DFT results

- tungsten molybdenum selenide (WMoSe4) [Pmmn], two-dimensional structure, 1 monolayer: GLLB-SC harmonic mean of the directional hole effective masses 0.538 m₀